Calculated properties

unsupported 6-cation-layer Hf0.5Zr0.5O2 (001) slab cleaved from the tetragonal P42/nmc phase, indexed with a = 3.6 Å, b = 3.6 Å, c = 5.2 Å, alternating Hf/Zr layers, no adsorbates
functional: r2SCAN+rVV10
remark: not checked against measurements
surface formation energy (mean of both faces): 1.70 J/m2
ΔE vs. bulk monoclinic (P21/c): 548.5 meV per cation
ΔE_bulk of the parent phase relative to the m-phase (P21/c): 94.5 meV per cation
vacuum-level difference ΔE_vac between the two sides (absolute value): 0.00 eV

free-standing HfO2 slab (parent phase: non-polar orthorhombic Pbcn, orientation: (011), cation layers: 12), hkl relative to a 4.9 Å × 5.7 Å × 5.2 Å cell, unpassivated
functional: r2SCAN on r2SCAN+rVV10 geometries
remark: not checked against measurements
surface formation energy (mean of both faces): 1.85 J/m2
ΔE vs. bulk monoclinic (P21/c): 456.6 meV per cation
ΔE_bulk of the parent phase relative to the m-phase (P21/c): 92.7 meV per cation
vacuum-level difference ΔE_vac between the two sides (absolute value): 0.00 eV

free-standing (010) slab of monoclinic (P21/c) ZrO2 with 8 cation layers, adsorbate-free
functional: one-shot HSE06 on r2SCAN+rVV10 orbitals and geometries
remark: not checked against measurements
surface formation energy (mean of both faces): 1.32 J/m2
ΔE vs. bulk monoclinic (P21/c): 275.5 meV per cation